Computed values

Ti9NbZn2 (P4/mmm), neutral Ti vacancy (site 1 of 4), 24-atom cell, from the pure elements
functional: PET-MAD-S 1.6 (machine-learned potential)
formation enthalpy: 2.2 eV

Mg2AgO6I (R3), neutral Ag vacancy, 40-atom cell, from the pure elements
functional: r2SCAN
formation enthalpy: 0.9 eV

BaAu3Ga2 (P6/mmm), neutral Ba vacancy, 36-atom cell, from the pure elements
functional: HSE06
remark: doubtful: it includes the strain energy of another functional's geometry
formation enthalpy: 2.0 eV

Ti4NiAl7 (Immm), neutral Ti vacancy (next to 10 Al and 2 Ti), 36-atom cell, from the pure elements
functional: PBEsol
formation enthalpy: 2.5 eV

Si8Ta2TiZr (Amm2), neutral antisite Si on the Ta sublattice (SiTa), vs. pure elements, 36 atoms/cell
functional: PET-OMat-S (machine-learned potential)
formation enthalpy: 3.0 eV

AlIn5N3P3 (P3m1), neutral F at an interstitial site (F_{i}), vs. pure elements, 36 atoms/cell
functional: SevenNet-0 (machine-learned potential)
formation enthalpy: -2.4 eV

In5Pt (I4/mcm), neutral In monovacancy (VIn) (10-fold site), supercell size: 24 atoms, chemical potential limit: Pt-rich
functional: PET-OMAD-S (machine-learned potential)
formation enthalpy: -0.2 eV

NbO8TaV2 (Immm), neutral antisite Ta on the vanadium sublattice (Ta_{V}), vs. pure elements, 36 atoms/cell
functional: PBEsol
formation enthalpy: -1.1 eV

Al4Co2CuNi (Amm2), neutral Cu monovacancy (VCu), vs. pure elements, 32 atoms/cell
functional: TM
remark: doubtful: it includes the strain energy of another functional's geometry
formation enthalpy: 0.4 eV

Nb2TiZn6 (P6/mmm), neutral antisite Ti on the Nb sublattice (TiNb), vs. pure elements, 27 atoms/cell
functional: OFR2
remark: doubtful: it includes the strain energy of another functional's geometry
formation enthalpy: -0.5 eV

F5PdPt (C2/c), neutral Cu at an interstitial site (Cu_{i}), vs. pure elements, 28 atoms/cell
functional: AM05
remark: doubtful: it includes the strain energy of another functional's geometry
formation enthalpy: 0.3 eV

Ag7Al3 (P1), neutral Ag vacancy (site 5 of 7), 30-atom cell, Al-rich
functional: PET-MAD-S 1.6 (machine-learned potential)
formation enthalpy: 0.7 eV

NbSnPt2S8 (C2/m), neutral Pt-on-S antisite (site 2 of 4), 24-atom cell, from the pure elements
functional: SevenNet-0 (machine-learned potential)
remark: doubtful: it includes the strain energy of another functional's geometry
formation enthalpy: 0.6 eV

Ga7AlSb8 (Pmm2), neutral Al-on-Ga antisite (site 2 of 5), 32-atom cell, from the pure elements
functional: r2SCAN+D3(BJ)-ATM+SOC
remark: doubtful: it includes the strain energy of another functional's geometry
formation enthalpy: 0.0 eV

Mo2S8TiW (P3m1), neutral S monovacancy (VS) (site 2 of 8), vs. pure elements, 36 atoms/cell
functional: optB88-vdW
remark: doubtful: it includes the strain energy of another functional's geometry
formation enthalpy: 3.4 eV

Al3VZr2 (R-3m), neutral antisite Zr on the vanadium sublattice (Zr_{V}), vs. pure elements, 24 atoms/cell
functional: HSE06
remark: doubtful: it includes the strain energy of another functional's geometry
formation enthalpy: 0.6 eV

K3ScTa2O9 (P-3m1), neutral O vacancy (next to 2 Ta), 30-atom cell, from the pure elements
functional: PBEsol
formation enthalpy: -0.1 eV

ClF3K2Pd (Amm2), neutral Pd monovacancy (VPd), vs. pure elements, 28 atoms/cell
functional: SevenNet-l3i5 (machine-learned potential)
formation enthalpy: 2.2 eV

Cd3Hg4Te8Zn (Pm), neutral Cd monovacancy (VCd) (site 3 of 3), vs. pure elements, 32 atoms/cell
functional: PBEsol
formation enthalpy: 2.0 eV

Zr12In3Ga (P4/mmm), neutral In-on-Zr antisite (site 2 of 5), 32-atom cell, from the pure elements
functional: MACE-MPA-0 (machine-learned potential)
formation enthalpy: -0.2 eV

InNi6Sn (P-6m2), neutral C at an interstitial site (C_{i}), vs. pure elements, 24 atoms/cell
functional: PBEsol
formation enthalpy: 0.0 eV

Al4NiPt3 (P4/mmm), neutral Pt monovacancy (VPt) (8-fold site), vs. pure elements, 32 atoms/cell
functional: PBEsol
formation enthalpy: 1.4 eV

La8Bi4SbTe3 (R-3m), neutral La vacancy (next to 3 Bi and 3 Te), 32-atom cell, from the pure elements
functional: PBEsol
remark: doubtful
formation enthalpy: 3.0 eV

AsCs2Li4Sb (Pmm2), neutral Cs monovacancy (VCs) (16-fold site), vs. pure elements, 32 atoms/cell
functional: SevenNet-0 (machine-learned potential)
formation enthalpy: 0.9 eV